Computed values

## Sb2Te3 [R-3m, No. 166], ultrathin sheet, 2 layers
LDA results
CBM depth below vacuum: 4.6 eV

## ordered Sn0.5Ge0.5O2 [P2_1/c, No. 14], (001) surface, 7.4 Å film
HSE06@PBE results
CBM depth below vacuum: 6.4 eV

## Ta2O5 (tantalum oxide) [Cmmm, No. 65], (010) surface, 6.5 Å film
HSE06@PBE results
CBM depth below vacuum: 3.0 eV
lab value: Ta2O5 (phase not stated): electron affinity = 3.3 eV

## wurtzite ZnSe [P63mc], (10-10) surface, 10.3 Å film
HSE06+D3(BJ) results
CBM depth below vacuum: 3.4 eV
lab value: ZnSe (F-43m): electron affinity = 4.09 eV (300 K)

## Cd2ZnS2Se [Cm, No. 8], (010) surface, 8.0 Å film
revPBE results
CBM depth below vacuum: 3.8 eV

## InGaSe3 (indium gallium selenide) [R3m, No. 160], ultrathin sheet, 1 layer
LDA results
remark: doubtful
CBM depth below vacuum: 6.0 eV

## Pt3Se5S [R3, No. 146], ultrathin sheet, 1 layer
LDA results
remark: doubtful
CBM depth below vacuum: 4.7 eV

## AgPS3 [C2/m, No. 12], (110) surface, 17.0 Å film
PBE+D3 results
CBM depth below vacuum: 4.3 eV